Computed values

Q: What does PBEsol give for the band of the C-H stretch of CH2 bonded to C and N (the lower in wavenumber of 2 such; 3 modes per cell) at the reacting site after the step O-H* + Hf(NEt2)4 → O-Hf(NEt2)3* + HNEt2 on hydroxylated (101) face of α-cristobalite SiO₂ with 4.9 OH nm⁻² present as single silanols (simulation cell of 1.6 nm²) (remark: such values missed their lab check in r2SCAN+rVV10; the product may have lower forms)?
A: The harmonic wavenumber (intensity-weighted mean) is 2857 cm-1.